{"compound": "orthorhombic ordered Ge0.3Si0.7", "space_group": "Imm2", "system": "+0.8% biaxial strain in the (001) plane", "method": "GGA-PBEsol", "unit cell dimension a [angstrom]": 3.920, "b-axis lattice constant [angstrom]": 3.922, "length of lattice vector c [angstrom]": 27.28, "crystallographic density Dx [g/cc]": 3.282, "⟨dNN⟩ [angstrom]": 2.378, "minimum distance from Si to its nearest neighbors [angstrom]": 2.366}
{"compound": "rock-salt magnesium monoxide", "method": "GW (G₀W₀@PBEsol)", "calculated lowest direct band-gap energy E_dir [eV]": 7.366, "measured": "band gap 7.8 eV (magnesia)"}
{"compound": "trigonal CrLaO6Te", "space_group": "P-31c", "system": "+2.25% uniaxial strain along [11-20], other dimensions held", "method": "r²SCAN", "magnetic moment per atom [μB per atom]": 0.33}
{"compound": "Sr2InPO6", "space_group": "Fm-3m", "method": "LDA", "lowest q = 0 optical phonon frequency ν_opt (minus sign if imaginary) [cm^-1]": -109.6}
{"compound": "orthorhombic C2CoCu", "space_group": "Amm2", "system": "at 3 GPa", "method": "GGA-PBE", "remark": "doubtful: the run may have ended in a false, metastable or unconverged electronic or spin state", "mean atomic volume [A^3/atom]": 8.4}
{"compound": "monoclinic GeO8Si2Sn", "space_group": "C2", "system": "+1.2% biaxial strain in the (001) plane", "method": "GGA-PBEsol", "unit cell dimension a [angstrom]": 7.222, "b-axis lattice constant [angstrom]": 7.207, "length of lattice vector c [angstrom]": 7.230, "crystallographic density Dx [g/cc]": 3.314, "⟨dNN⟩ [angstrom]": 1.668, "minimum distance from Ge to its nearest neighbors [angstrom]": 1.742}
{"compound": "tetragonal ordered InSb0.5As0.5", "space_group": "P-4m2", "system": "+3% uniaxial strain along [001]", "method": "MACE-MPA-0 (machine-learned potential)", "remark": "without LO-TO splitting", "highest Γ-point phonon frequency [cm^-1]": 195}
{"compound": "monoclinic B3P2Sb", "space_group": "Cc", "method": "PBE0@PBE", "calculated lowest direct band-gap energy E_dir [eV]": 2.632}
{"compound": "cubic Ba2YNbO6 (barium yttrium niobate)", "space_group": "Fm-3m", "method": "SevenNet-l3i5 (machine-learned potential)", "formation energy [eV/atom]": -3.04}
{"compound": "double perovskite BiCl6Cs2Cu", "system": "at 2 GPa", "method": "GGA-PBEsol", "remark": "without LO-TO splitting", "highest Γ-point phonon frequency [cm^-1]": 296}
{"compound": "L12 Ir3Sc", "space_group": "Pm-3m", "system": "on the lattice of ScPt3", "method": "GGA-PBE", "lowest q = 0 optical phonon frequency ν_opt (minus sign if imaginary) [cm^-1]": 97.34}
{"compound": "monoclinic AlIn2N3", "space_group": "C2/m", "method": "HSEsol", "calculated lowest direct band-gap energy E_dir [eV]": 2.256}
{"compound": "cubic MoSTe", "space_group": "F-43m", "method": "PET-OMat-S (machine-learned potential)", "bulk modulus K [GPa]": 64}
{"compound": "tetragonal AsOSbZn", "space_group": "P4/nmm", "system": "at 3 GPa", "method": "r²SCAN", "dilatation ΔV/V [%]": -3.396}
{"compound": "hexagonal ISbW", "space_group": "P-6m2", "method": "LDA", "mean atomic volume [A^3/atom]": 23.1}
{"compound": "tetragonal MgSb2Si", "space_group": "P4/mmm", "method": "rev-vdW-DF2", "remark": "doubtful", "Fermi velocity averaged over the Fermi surface [10⁵ m/s]": 8.562}
{"compound": "cubic BaO6SrTiZr", "space_group": "F-43m", "method": "GGA-PBEsol", "formation energy [eV/atom]": -3.30}
{"compound": "orthorhombic Ag4Cr3Mn3O12", "space_group": "F222", "method": "PBE+U", "magnetic moment per atom [μB per atom]": 1.00}
{"compound": "monoclinic AlLa2LuO6", "space_group": "C2/m", "method": "LDA", "calculated lowest direct band-gap energy E_dir [eV]": 3.896}
{"compound": "cubic K3Bi", "space_group": "Fm-3m", "system": "+2% uniaxial strain along [110], other dimensions held", "method": "GGA-PBEsol", "lowest q = 0 optical phonon frequency ν_opt (minus sign if imaginary) [cm^-1]": 46.58}
{"compound": "trigonal ordered SnSe1.5Te0.5", "space_group": "P3m1", "method": "PBE+D3(BJ)", "average DOS within approximately ±0.4 eV of the Fermi level [states/eV per atom]": 0.461}
{"compound": "monoclinic ordered Hf0.5Zr0.5Cl4", "space_group": "P2", "method": "SevenNet-0+D3(BJ) (machine-learned potential)", "formation energy [eV/atom]": -1.99}
{"compound": "rhombohedral CoLi2Mn3O8", "space_group": "R3m", "system": "-1% biaxial strain in the (0001) plane", "method": "SevenNet-0 (machine-learned potential)", "strain energy Es [meV per atom]": 1.519, "average of the two in-plane principal stresses (tension taken as positive) [GPa]": -2.433}
{"compound": "tetragonal As2Mg4S", "space_group": "P4/mmm", "method": "LDA", "average DOS within approximately ±0.2 eV of the Fermi level [states/eV per atom]": 0.409}
{"compound": "orthorhombic ordered Sn0.2Si0.8C", "space_group": "Imm2", "system": "+1% biaxial strain in the (001) plane", "method": "mBJ", "remark": "doubtful", "average electron effective mass [m₀]": 0.36}
{"compound": "orthorhombic AgAl", "space_group": "Cmmm", "method": "r²SCAN", "average DOS within approximately ±0.2 eV of the Fermi level [states/eV per atom]": 0.244, "Fermi velocity averaged over the Fermi surface [10⁵ m/s]": 10.85}
{"compound": "rhombohedral ordered Ge0.625Si0.375", "space_group": "R3m", "method": "Tersoff (force field)", "mean atomic volume [A^3/atom]": 21.6}
{"compound": "Li3PS2Se2", "space_group": "Fmm2", "method": "GGA-PBE", "static dielectric constant ε0": 10.4}
{"compound": "tetragonal Lu2NP", "space_group": "P4/mmm", "method": "GGA-PBE", "average DOS within approximately ±0.2 eV of the Fermi level [states/eV per atom]": 0.064}
{"compound": "rhombohedral MgO7Zn6", "space_group": "R3m", "system": "+2% biaxial strain in the (0001) plane", "method": "GGA-PBEsol", "calculated band-gap energy [eV]": 0.76}
{"compound": "trigonal ordered SnS0.6Se1.4", "space_group": "P3m1", "system": "+3% biaxial strain in the (0001) plane, other dimensions held", "method": "HSE06@PBE", "calculated lowest direct band-gap energy E_dir [eV]": 1.436}
{"compound": "rhombohedral Al2BaO6Ti", "space_group": "R32", "method": "GGA-PBEsol", "lowest q = 0 optical phonon frequency ν_opt (minus sign if imaginary) [cm^-1]": -322.3, "relative permittivity εr (electronic contribution, averaged over directions)": 5.809, "direction-averaged n(0)": 2.410}